Computed values

DFT-PBEsol gives Cd8Mg2SeSTe8 (space group P1) a calculated band-gap energy of 0.78 eV.

HSE06@PBE predicts that the (11-20) surface of AlGaN2 (space group P3m1) (4.7 Å film) has a calculated band-gap energy of 2.79 eV.

HSE06@PBE gives monoclinic W₃MoS₇Se (space group Pm) a calculated band-gap energy of 1.41 eV.

DFT-HSE06 predicts that K2TeBr4 (space group I4/mmm) has a calculated band-gap energy of 2.78 eV.

WC predicts that a tetragonal Co₂Ni₃(110) slab (space group I4/mmm) (slab thickness = 6.9 Å) has a calculated band-gap energy of 0.00 eV.

PBEsol0+SOC gives RbTlIn2I4 (space group P2/m) a calculated band-gap energy of 2.66 eV.

DFT-r2SCAN gives cubic AuBiTe (space group P2₁3) a calculated band-gap energy of 0.00 eV.

DFT-HSE06 predicts that orthorhombic Cu₄In₄Se₇S (space group Imm2) has a calculated band-gap energy of 0.78 eV.